Calculated properties

Within transition-state theory on rev-vdW-DF2//r2SCAN+rVV10, the etch step (*Si)3SiBr + HCl(g) → (*Si)2SiBrCl + *SiH (HCl breaking the Si-Si back bond) on Si(111) with a monolayer of H (one on each outermost Si atom) (lateral cell size: 1.15 nm²) (remark: r2SCAN+rVV10 missed its lab check on barriers; a higher saddle may lie on the way; a lower path may exist; other bonds change too) is found to have a log10 of the rate of crossing the barrier in s⁻¹ (from the gas at 1 Torr, per free site, 25 °C) of -26.7, a log10 of the rate of crossing the barrier in s⁻¹ (from the gas at 1 Torr, per free site, 250 °C) of -14.1, a log10 of the rate of crossing the barrier in s⁻¹ (from the gas at 1 Torr, per free site, 600 °C) of -7.2, a log10 of the rate constant of crossing the barrier in s⁻¹ (from the adsorbed state, 25 °C) of -20.6 and a log10 of the rate constant of crossing the barrier in s⁻¹ (from the adsorbed state, 250 °C) of -6.8. The reaction O-SiH2(SiH3)* + H2O → O-SiH2(OH)* + SiH4 (co-reactant's ligand exchange; following O-H* + Si3H8 → O-SiH2(SiH3)* + SiH4; the grafted Si is bonded to one O of the surface) on OH-terminated α-cristobalite SiO₂(101) with 4.9 OH nm⁻² as single silanols (computational cell spanning 1.63 nm^2) was studied in transition-state theory on r2SCAN+rVV10 (remark: this method missed its lab check on barriers), where its log10 of the rate of crossing the barrier in s⁻¹ (from the gas at 1 Torr, per free site, 100 °C) equals -9.5, its log10 of the rate of crossing the barrier in s⁻¹ (from the gas at 1 Torr, per free site, 200 °C) equals -7.3, its log10 of the rate of crossing the barrier in s⁻¹ (from the gas at 1 Torr, per free site, 300 °C) equals -5.9, its log10 of the rate of crossing the barrier in s⁻¹ (from the gas at 1 Torr, per free site, 400 °C) equals -4.9, its log10 of the rate constant of crossing the barrier in s⁻¹ (from the adsorbed state, 100 °C) equals -7.8 and its log10 of the rate constant of crossing the barrier in s⁻¹ (from the adsorbed state, 200 °C) equals -3.8.